Ru(0001), with a quarter layer of O in hcp hollows (2×2), C atom (bonded to H, 2 C and Ru; one of 7 alike) of intact adsorbed Ru(EtCp)2, coverage 0.99 per nm²
functional: r2SCAN on r2SCAN+rVV10 geometries
Bader atomic charge q(C) in the electronic ground state: -0.16 e
range of initial-state C 1s core-level shifts among like atoms (max − min): 0.12 eV

Ir(111), with a quarter layer of O in fcc hollows (2×2), C atom (in C5MoO5; bonded to O, and to O and Ir of the surface) of reacted Mo(CO)6 (split into C5MoO5 (on Ir and O) and CO (on Ir)), coverage 0.98 per nm²
functional: r2SCAN on r2SCAN+rVV10 geometries
remark: other products may be lower
Bader atomic charge q(C) in the electronic ground state: 1.48 e
Bader charge of C with the core hole (hole charge included): 0.46 e
ΔN_Bader of the adsorbate (core-hole state minus ground state, overestimates charge transfer): 1.57

clean Co(0001) surface, C atom (in C4H10Ga; bonded to 2 H, C and Ga; one of 2 alike) of reacted GaEt3 (split into C4H10Ga (on Co) and C2H5 (on Co)), surface concentration Γ = 1.19 nm⁻²
functional: r2SCAN on r2SCAN+rVV10 geometries
remark: other products may be lower
Bader atomic charge q(C) in the electronic ground state: -0.30 e
Bader charge of C with the core hole (hole charge included): -1.15 e
ΔN_Bader of the adsorbate (core-hole state minus ground state, overestimates charge transfer): 0.65

bare, unpassivated (110) NiAl, C atom (bonded to 3 H and C; 3.7 Å above the adsorbate-free surface's top heavy atom) of intact adsorbed iPrOH, surface concentration Γ = 1.08 nm⁻²
functional: r2SCAN on r2SCAN+rVV10 geometries
Bader atomic charge q(C) in the electronic ground state: 0.02 e

clean Mo(110) surface, C atom (bonded to 3 H and In, and to Mo of the surface) of intact adsorbed InMe3, surface concentration Γ = 0.89 nm⁻²
functional: r2SCAN on r2SCAN+rVV10 geometries
remark: partly dissociated, with a bond stretched by over 18%; at best metastable, as a reacted form is lower
Bader atomic charge q(C) in the electronic ground state: -0.49 e
Bader charge of C with the core hole (hole charge included): -1.25 e
ΔN_Bader of the adsorbate (core-hole state minus ground state, overestimates charge transfer): 0.64

amorphous SiO2 bearing 4.1 OH groups per square nanometer, C atom (in a molecule with no bond to the surface; bonded to 3 H and C; one of 2 alike) of intact adsorbed iPrOH, surface concentration Γ = 0.69 nm⁻²
functional: r2SCAN on r2SCAN+rVV10 geometries
remark: one small patch, and a learned potential made the glass; the surface is metastable, as it has a lower form
Bader atomic charge q(C) in the electronic ground state: 0.00 e
Bader charge of C with the core hole (hole charge included): -1.12 e
ΔN_Bader of the adsorbate (core-hole state minus ground state, overestimates charge transfer): 0.06

H/Si0.5Ge0.5(100)-(2×1) with two H per dimer, one on each atom, C atom (in C2H6Ga; bonded to 3 H and Ga; one of 2 alike) of reacted GaMe3 (split into C2H6Ga (on Ge) and CH3 (on Si)), surface concentration Γ = 0.82 nm⁻²
functional: r2SCAN on r2SCAN+rVV10 geometries
remark: one random arrangement of the alloy; other products may be lower
Bader atomic charge q(C) in the electronic ground state: -0.44 e
Bader charge of C with the core hole (hole charge included): -1.23 e
ΔN_Bader of the adsorbate (core-hole state minus ground state, overestimates charge transfer): 0.33

bare RuAl(110), C atom (in CO; bonded to O, and to Ru of the surface) of reacted COS (split into CO (on Ru) and S (on Al and Ru)), coverage 1.00 per nm²
functional: r2SCAN on r2SCAN+rVV10 geometries
remark: other products may be lower
Bader atomic charge q(C) in the electronic ground state: 0.89 e
Bader charge of C with the core hole (hole charge included): 0.21 e
ΔN_Bader of the adsorbate (core-hole state minus ground state, overestimates charge transfer): 1.08

bare (0001) face of beta-Si3N4, C atom (bonded to H and 2 C, and to N of the surface) of intact adsorbed RuCp2, surface concentration Γ = 0.67 nm⁻²
functional: r2SCAN on r2SCAN+rVV10 geometries
remark: the surface is metastable, as it has a lower form; partly dissociated, with a bond stretched by over 18%
Bader atomic charge q(C) in the electronic ground state: 0.43 e
Bader charge of C with the core hole (hole charge included): -0.72 e
ΔN_Bader of the adsorbate (core-hole state minus ground state, overestimates charge transfer): 0.71

TiN(111), with a full layer of O in the places of the next N, and H on one O in three, C atom (bonded to H and 2 C) of intact adsorbed hexafluoroacetylacetone (enol), coverage 1.08 per nm²
functional: r2SCAN on r2SCAN+rVV10 geometries
remark: an idealized termination; a bond of the surface opens
Bader atomic charge q(C) in the electronic ground state: 0.03 e
Bader charge of C with the core hole (hole charge included): -1.24 e
ΔN_Bader of the adsorbate (core-hole state minus ground state, overestimates charge transfer): 0.67

gaseous tetrakis(dimethylamido)hafnium (Hf(NMe2)4), C atom (bonded to 3 H and N; one of 8 alike), free gas-phase molecule
functional: r2SCAN on r2SCAN+rVV10 geometries
Bader atomic charge q(C) in the electronic ground state: 0.36 e
Bader charge of C with the core hole (hole charge included): -0.73 e
range of initial-state C 1s core-level shifts among like atoms (max − min): 0.13 eV

bare TiSi2 (001) substrate (C54 phase), C atom (bonded to 3 H and C; one of 2 alike) of intact adsorbed AlMe2(OiPr), surface concentration Γ = 0.64 nm⁻²
functional: r2SCAN on r2SCAN+rVV10 geometries
remark: the thin slab distorts; the surface is metastable, as it has a lower form; a bond of the surface opens
Bader atomic charge q(C) in the electronic ground state: 0.01 e
Bader charge of C with the core hole (hole charge included): -1.13 e
ΔN_Bader of the adsorbate (core-hole state minus ground state, overestimates charge transfer): 0.35
range of initial-state C 1s core-level shifts among like atoms (max − min): 0.16 eV

CoSi2(111) without adsorbates, its outer trilayer consisting of one Co plane between two Si planes, C atom (bonded to 3 H and C; one of 2 alike) of intact adsorbed acetone, surface concentration Γ = 0.91 nm⁻²
functional: r2SCAN on r2SCAN+rVV10 geometries
remark: a bond of the surface opens
Bader atomic charge q(C) in the electronic ground state: 0.02 e
Bader charge of C with the core hole (hole charge included): -1.10 e
ΔN_Bader of the adsorbate (core-hole state minus ground state, overestimates charge transfer): 0.35

Si(100)-(2×1), with one OH and one H on each dimer, and every OH on the same side of the row, C atom (in C6H10; bonded to 2 C, and to Si of the surface; one of 2 alike) of reacted 3-hexyne (inserted into a surface Si-Si bond), coverage 0.85 per nm²
functional: r2SCAN on r2SCAN+rVV10 geometries
remark: other products may be lower
Bader atomic charge q(C) in the electronic ground state: -0.64 e
Bader charge of C with the core hole (hole charge included): -1.46 e
ΔN_Bader of the adsorbate (core-hole state minus ground state, overestimates charge transfer): 0.43
range of initial-state C 1s core-level shifts among like atoms (max − min): 0.06 eV

Ge(100)-(2×1), with one H on each dimer atom, C atom (in C6H18HfN3; bonded to 3 H and N; one of 6 alike) of the adsorbed product of the step Ge-H* + Hf(NMe2)4 → Ge-Hf(NMe2)3* + HNMe2, coverage 0.78 per nm²
functional: r2SCAN on r2SCAN+rVV10 geometries
remark: the product may have lower forms
Bader atomic charge q(C) in the electronic ground state: 0.41 e
Bader charge of C with the core hole (hole charge included): -0.74 e
ΔN_Bader of the adsorbate (core-hole state minus ground state, overestimates charge transfer): 0.16
range of initial-state C 1s core-level shifts among like atoms (max − min): 0.22 eV

bare Pnma-NiSi(010) (shortest cell edge along b), C atom (bonded to 3 H and Si; one of 3 alike) of intact adsorbed SiMe3Cl, surface concentration Γ = 0.89 nm⁻²
functional: r2SCAN on r2SCAN+rVV10 geometries
remark: the thin slab distorts; the surface is metastable, as it has a lower form; at best metastable, as a reacted form is lower
Bader atomic charge q(C) in the electronic ground state: -0.73 e
range of initial-state C 1s core-level shifts among like atoms (max − min): 0.17 eV